First-principles data

- V_O–2H complex near the a-SiO2/β-Ga2O3(-201) interface, 1.0 Å into β-Ga2O3 from interface 1: r²SCAN (remark: one site in one model; not checked against measurements) binding energy (positive if bound) relative to 2 separate atoms of interstitial H 5.2 Å into the β-Ga2O3 (Fermi level at the CBM of β-Ga2O3) 1.65 eV
- diamond (C), Se_C center, total spin moment of 0 μB in the 0 charge state and 1 μB in the -1 charge state, with a metastable structure in the 0 charge state: r²SCAN (remark: one charge would lose its carrier to a band; this method missed its lab check) transition level above valence band (0/-1) 4.57 eV, transition level below conduction band (0/-1) -0.21 eV
- Cl_i in a-In-Ga-Zn-O (In:Ga:Zn = 2:1:1), average over sites, Fermi energy at the conduction band bottom, with respect to ½Cl2: r²SCAN (remark: a learned potential made the glass; not checked against measurements) formation energy (charge -1) -0.98 eV
- amorphous In-Ga oxide (In:Ga = 1:2), O atom (bonded to 1 In and 2 Ga at 1.85 to 2.13 Å) (the 2nd highest in coupling of 3 such), defect-free, quenched sample 8: HSE06 on r²SCAN geometries (remark: such values missed their lab check; a learned potential made the glass) quadrupole coupling C_Q of ¹⁷O 6.18 MHz
- an O vacancy with added F near the interface of Al2O3 on Ga-terminated GaAs(001), 0.1 Å into the amorphous Al2O3 from interface 1, the upper cation-terminated (001) face of GaAs against Al2O3: HSE (remark: one site in one model; this method missed its lab check) isotropic Ga-69 hyperfine coupling of the atom with the most spin (charge state 0) 3573.2 MHz
- CuCl in its bulk form (F-43m), etch reaction CuCl(s) + 2 CO(g) → CuCl(CO)2(g): r²SCAN+rVV10 overall reaction energy per atom removed -0.23 eV
- wurtzite-structure AlN with 6.25% cation-site occupancy by silicon and 2.08% charge-compensating metal-site vacancies, (0001) thin film under +1% biaxial strain, one quasirandom Al44Si3N48 supercell: GGA-PBEsol (remark: the same calculation in HSE06 missed its lab check) computed band gap (counting any defect levels) 2.54 eV
- 4H-SiC, Mg_Si–Al_Si pair, 4H polytype, charge -1, spin 1, on the hexagonal site of Si and the quasi-cubic site of Si, about Cs symmetry, nucleus: Mg with 4 C at 2.06 to 2.15 Å, part of the defect, 2.13 Å from the atom with the most spin: r²SCAN on HSE06 geometries quadrupole coupling eQVzz/h of ²⁵Mg -12.8 MHz, net spin on the atom (in its Voronoi cell) 0.106 electrons
- amorphous GaZnO_x (Ga/Zn = 5/1), Ga atom (bonded to 4 O; 3.83 Å from the defect) at an O vacancy holding one H (charge -1; as H on metal; the missing O was bonded to 3 Ga; nearest metals Ga at 1.5 Å, Ga at 1.5 Å, Ga at 1.8 Å, Ga at 3.3 Å and Ga at 3.5 Å): HSE06 on r²SCAN geometries (remark: such values missed their lab check; a learned potential made the glass; metals trap two of the electrons) quadrupole coupling C_Q of ⁷¹Ga -17.0 MHz
- reaction Ru(PhEt)(chd)* + O* → Ru(cyclo[CH2CHCHCHCHCH])(PhEt)* + OH* on Ru(10-11), PhEt: ethylbenzene, chd: 1,3-cyclohexadiene: optB88-vdW//rev-vdW-DF2 (remark: this method puts whole depositions too far uphill; an adsorbed state has a lower form, perhaps behind a barrier; an adsorbate's ring lies on the surface, and has nearly left its metal) reaction energy (each species adsorbed separately) -2.71 eV
- amorphous HfO2 with 6.7 OH per nm², band of the O-H stretch of OH bonded to Hf (one mode per cell) at the reacting site before the step O-H* + HfCl4 → O-HfCl3* + HCl, 1.2 nm² cell: GGA-PBEsol (remark: not checked against measurements; one small patch, and a learned potential made the glass) infrared intensity (per cell, field normal to the surface) 12 km/mol
- amorphous InZnO_x (In/Zn = 1/1), Zn atom (bonded to 4 O; 3.15 Å from the defect) at interstitial H (charge -1; as H on metal; nearest metals In at 1.8 Å, Zn at 2.6 Å, In at 3.1 Å, Zn at 3.1 Å and Zn at 3.1 Å): r²SCAN (remark: not checked against measurements; a learned potential made the glass; usually not the lowest form at this charge; without the cell's charged background, about 0.2 eV higher per unit of positive charge; with the core hole its sign may differ) initial-state Zn 1s binding-energy shift (relative to its element's mean in the defect-free film) -0.16 eV, initial-state Zn 1s binding-energy shift (relative to the same atom without the defect) 0.07 eV
- cleavage of CH3 from Si(CH3)2(OC(CH3)(CHC(CH3)(O))) to form Si(CH3)(OC(CH3)(CHC(CH3)(O))) on Cu(111) (reactant and both products adsorbed): r²SCAN+rVV10//rev-vdW-DF2 (remark: not checked against measurements) reaction energy (each species adsorbed separately) 0.75 eV
- bare (110)-oriented tungsten surface, Si atom (bonded to 4 Cl) of intact adsorbed SiCl4, 0.88 nm⁻² coverage: r²SCAN+rVV10 (remark: at best metastable, as a reacted form is lower) shortest bond length Si-Cl 2.02 Å, longest bond length Si-Cl 2.05 Å, height above the adsorbate-free surface's top heavy atom 3.5 Å
- (CH3)2NNH2 adsorbed on Mo(110) with a precoverage of 10.7 NH nm⁻², slab area 1.12 × 10⁻¹⁴ cm² per cell: rev-vdW-DF2 longest C-N bond length within the adsorbate 1.46 Å, N-N bond length within the adsorbate 1.43 Å
- pristine GaN(10-10), ordered monolayer of the alcohol C8H18O (R-OH → RO* + H*, R = octyl, H* on a surface anion), molecules packed at 3.04 per nm², 1 to a cell: rev-vdW-DF2 (remark: not checked against measurements) reaction energy per molecule (from the uncoated surface and the gas, negative if favourable) -3.02 eV, reaction energy per area (from the uncoated surface and the gas, negative if favourable) -9.2 eV/nm²
- β-Si3N4 (0001) with surface densities of 6.0 nm⁻² for NH2 and 6.0 nm⁻² for NH, Ru atom (in a molecule with no bond to the surface; bonded to 10 C) of intact adsorbed (2,4-dimethylpentadienyl)(ethylcyclopentadienyl)ruthenium, 0.67 nm⁻² coverage: HSE06 ΔSCF on r²SCAN+rVV10 geometries (remark: its lab check passed, but had no case like this; its calibration, in a metal, may not carry over; less sure for a transition metal in a compound) core-level Ru 3d5/2 binding energy (from the vacuum level of the adsorbate-free surface, calibrated to one measured line) 285.03 eV
- monoclinic HfO2(010) with molybdenum(110) top and bottom electrodes, O atom (bonded to 4 Hf at 2.09 to 2.21 Å; 2.6 Å from the defect's centre; 4.0 Å into the monoclinic HfO2(010) from the electrode's outer plane) at interstitial O (1.5 Å outside the electrode's outer plane) in a stack: r²SCAN (remark: one small model of the interface) Bader charge of O (ground state) -1.38 e, gain of electrons on the atom with a core hole (in the bands within about 1 eV of the Fermi level) 0.00
- reduction of [TiCl(OH)(H2O)4]²⁺ by e⁻ and H⁺ to [TiCl(H2O)5]²⁺ in water: r²SCAN-D4/SMD//B3LYP-D4 with 12 explicit outer waters (remark: the method's mean absolute error on like measurements is 0.30 V) standard reduction potential vs SHE -0.46 V
- encounter complex for gas-phase conversion of ScH2Br and SiH4 into ScH3 and SiH3Br by ligand exchange, multiplicity: singlet: r²SCAN-D4//ωB97X-D3(BJ) (remark: not checked against measurements) enthalpy at 298 K relative to the separated reactants -41.8 kJ/mol
- zincblende GaAs, V_Ga–Sn_Ga pair, total spin moment of 2 μB in the 0 charge state and 1 μB in the -1 charge state: HSE (remark: such energies were too low in their lab check) vertical emission energy if radiative (electron capture at charge 0) 0.91 eV, vertical photoionization energy (electron release from charge -1) 1.17 eV, vertical emission energy if radiative (hole capture at charge -1) 0.17 eV, vertical photoionization energy (hole release from charge 0) 0.44 eV
- Ti5Si3 (P63/mcm, hexagonal), migration of the Ir interstitial: r²SCAN (remark: a structure wasn't relaxed in its final electronic state) magnetic moment of Ir (in the lowest state) 0 μB, relaxation volume (in the lowest state) 17.7 Å³, shortest Ir-Ti distance (in the lowest state) 2.27 Å, shortest Ir-Si distance (in the lowest state) 2.90 Å
- organosilicate glass (SiCOH) in porous form (methyl:Si = 2:3, cell formula Si27C18O45H54), reaction Si-CH3 + H2S → Si-SH + CH4 of one molecule with one Si-CH3 bond, single site chosen for a low-energy transition state: bond length 1.84 Å, Si under attack with 3 O and 1 C neighbors, departing C with 3 H and 1 Si neighbors and angles to the bond of 111°, 111° and 111°: transition-state theory on r²SCAN+rVV10 (remark: not checked against measurements; the glass is a bond-switching model; may be several orders of magnitude too high; no tunnelling or back reaction) log10 of the rate constant in s⁻¹ (once the molecule is beside the bond, 25 °C) -29.5, log10 of the rate per bond in s⁻¹ (in equilibrium with the gas at 1 bar, 25 °C) -30.4
- amorphous In-Ga-Zn-O (In:Ga:Zn = 2:3:1), Zn atom (bonded to 4 O; 2.49 Å from the defect) at an O vacancy holding one H (charge -1; as H on metal; the missing O was bonded to 1 In, 2 Ga and 1 Zn; nearest metals Ga at 1.6 Å, Ga at 1.8 Å, Zn at 2.5 Å, In at 2.8 Å and Ga at 3.3 Å): HSE06 on r²SCAN geometries (remark: such values missed their lab check; a learned potential made the glass; metals trap two of the electrons, and in HSE06 such forms are almost never as stable as charge +1) quadrupole coupling C_Q of ⁶⁷Zn 37.0 MHz